Compound; Symmetry; Case; Theory; Result
triclinic Zr2Fe3Ni; P1, triclinic; (100) facet; r2SCAN; surface formation energy 2.39 J m-2
cubic silver bismuth disulfide; Fd-3m, cubic; -; an optimally tuned hybrid (PBE-based); "tuned short-range Fock exchange fraction α 19.0 %; spread of the Wannier function used for tuning 3.61 Å²"